Calculated properties

RuTi5 in No. 65 by DFT (LDA) (remark: doubtful: it includes the strain energy of another functional's geometry) → formation energy per atom -0.23 eV atom⁻¹
Mg2AsCl in No. 123 by vdW-DF2 → formation energy per atom -1.11 eV atom⁻¹
AuCu2 in No. 63 by MACE-MPA-0 (machine-learned potential) → formation energy per atom -0.02 eV atom⁻¹
VWGe2Si2 in No. 8 by SCAN (remark: doubtful: it includes the strain energy of another functional's geometry) → formation energy per atom -0.19 eV atom⁻¹
Fe2GaGe in Fm-3m by RPA@PBEsol (remark: doubtful: it includes the strain energy of another functional's geometry) → formation energy per atom -0.01 eV atom⁻¹
HfInTe2 in R-3m by r2SCAN+SOC (remark: doubtful: it includes the strain energy of another functional's geometry) → formation energy per atom -0.60 eV atom⁻¹
Ru2MoZr3 in No. 123 by DFT-PBEsol → formation energy per atom -0.41 eV atom⁻¹
BiRbS2 in No. 160 by DFT (r2SCAN) → formation energy per atom -0.90 eV atom⁻¹
stibnite (Sb2S3) by HSE06+D3(BJ) → formation energy per atom -0.40 eV atom⁻¹; vs lab value: formation enthalpy = -158 kJ/mol, or -0.328 eV/atom (orthorhombic)
GaAl3Nb4Zr4 in No. 38 by DFT-PBEsol → formation energy per atom -0.33 eV atom⁻¹
GaNaSbH in No. 156 by r2SCAN+D3(BJ) (remark: doubtful: it includes the strain energy of another functional's geometry) → formation energy per atom -0.31 eV atom⁻¹
Mo2Si3C5 in No. 160 by hybrid DFT (HSE06) → formation energy per atom 0.12 eV atom⁻¹
Nb2SrBa3O9 in No. 164 by hybrid DFT (HSE06) → formation energy per atom -2.99 eV atom⁻¹
NiLaGe in No. 187 by hybrid DFT (HSE06) → formation energy per atom -0.76 eV atom⁻¹
CuBaPF in No. 129 by WC → formation energy per atom -1.88 eV atom⁻¹
NbAlCa2O6 in No. 87 by DFT (r2SCAN) → formation energy per atom -3.27 eV atom⁻¹
CmPt2 in No. 227 by DFT (r2SCAN) → formation energy per atom -1.16 eV atom⁻¹
ErBa2PO6 in No. 225 by DFT-PBEsol → formation energy per atom -2.83 eV atom⁻¹
Sr4Te2BrCl3 in No. 8 by PET-OMat-S+D3(BJ) (machine-learned potential) → formation energy per atom -2.32 eV atom⁻¹
AlAgSiTeSe3 in No. 1 by DFT (r2SCAN) → formation energy per atom -0.54 eV atom⁻¹
Ag4Y6CeLa in No. 139 by DFT (LDA) (remark: doubtful) → formation energy per atom -0.20 eV atom⁻¹
Al3GaN3P in Cm by r2SCAN+D3(BJ)-ATM → formation energy per atom -0.94 eV atom⁻¹
Ga4Li5 in No. 164 by MACE-MPA-0 (machine-learned potential) → formation energy per atom -0.33 eV atom⁻¹
Al3CdN in No. 221 by RPA@r2SCAN (remark: doubtful: it includes the strain energy of another functional's geometry) → formation energy per atom 0.14 eV atom⁻¹
W5NbTa2 in No. 115 by BEEF-vdW → formation energy per atom -0.08 eV atom⁻¹
TiSrF6 in No. 166 by SevenNet-0 (machine-learned potential) → formation energy per atom -3.59 eV atom⁻¹
ZrHf2S4Te2 in No. 156 by optB88-vdW → formation energy per atom -1.53 eV atom⁻¹
NiIrScY in No. 216 by SevenNet-l3i5 (machine-learned potential) → formation energy per atom -0.69 eV atom⁻¹
Ga3NP2 in No. 44 by DFT (LDA) → formation energy per atom -0.37 eV atom⁻¹
PbSn4 in No. 87 by DFT (r2SCAN) → formation energy per atom 0.19 eV atom⁻¹
V2ScN in No. 65 by PET-MAD-S 1.6 (machine-learned potential) → formation energy per atom -0.84 eV atom⁻¹
MgCd2HgTe4 in P-42m by SCAN+rVV10 → formation energy per atom -0.49 eV atom⁻¹